First-principles data

TaCl5 on fluorinated wurtzite ZnO(10-10) with 11.9 F/nm² (molecularly adsorbed at 0.75 per nm²) was studied in r2SCAN+rVV10 (remark: the surface is metastable, as it has a lower form; at best metastable, as a reacted form is lower in r2SCAN+rVV10; a bond of the surface opens), where its shortest bond from adsorbate Cl to surface Zn equals 2.46 Å, its shortest bond from adsorbate Ta to surface F equals 1.94 Å and its largest change in Ta-Cl bond length on adsorption equals 0.336 Å.